1. Sc4TeSe3 in Pmmm, neutral Se-on-Te antisite, 32-atom cell: HSE N(E) within ~0.4 eV of E_F 0.509 states/eV per atom
2. MgLaSn2 in I-42m, Y substituting for La (12-fold site), 1 in 8: r2SCAN+SOC N(E) within ~0.4 eV of E_F 0.271 states/eV per atom
3. ordered Hf0.75Ti0.25Se1.5Te0.5 in No. 10, Te-site I (I_Te), 1 in every 4 substituted: rVV10 N(E) within ~0.4 eV of E_F 0.391 states/eV per atom
4. LaY2Fe4Ni5 in C2: GGA-PBEsol (remark: doubtful: the average over energy may be far from the value at the Fermi level itself, and can even change the other way) N(E) within ~0.4 eV of E_F 1.018 states/eV per atom
5. ScV2Ga4 in No. 139, neutral Sc-on-vanadium antisite defect (Sc_V), supercell of 28 atoms: DFT-LDA N(E) within ~0.4 eV of E_F 0.623 states/eV per atom, total magnetic moment per cell 0.000 Bohr magnetons, maximum atom-resolved spin moment 0.000 Bohr magnetons
6. Y3Ru2Ni in P4/mmm, neutral Ru vacancy, 24-atom cell: HSE N(E) within ~0.4 eV of E_F 0.372 states/eV per atom
7. HfTaVC2 in R3m: DFT-LDA N(E) within ~0.4 eV of E_F 0.442 states/eV per atom
8. PtPd3Ni4Si8 in No. 6, neutral vacancy on the Si sublattice (V_Si) (site 5 of 6), supercell of 32 atoms: r2SCAN+SOC N(E) within ~0.4 eV of E_F 0.249 states/eV per atom
9. Y2MnNi3Ga4 in No. 115: GGA-PBEsol N(E) within ~0.4 eV of E_F 0.683 states/eV per atom, spin polarization P close to the Fermi level -10.54 %, maximum atom-resolved spin moment 2.738 Bohr magnetons
10. WRuIr2O8 in No. 35, neutral vacancy on the O sublattice (V_O) (site 2 of 4), supercell of 24 atoms: GGA-PBEsol N(E) within ~0.4 eV of E_F 0.478 states/eV per atom
11. GeTiTe3, neutral Te-on-Ti antisite defect (Te_Ti) in a sheet, supercell of 30 atoms: HSE N(E) within ~0.4 eV of E_F 0.066 states/eV per atom, spin polarization P close to the Fermi level 35.16 %, total magnetic moment per cell 6 Bohr magnetons, maximum atom-resolved spin moment 1.414 Bohr magnetons
12. MgCd8 in No. 139: WC N(E) within ~0.4 eV of E_F 0.351 states/eV per atom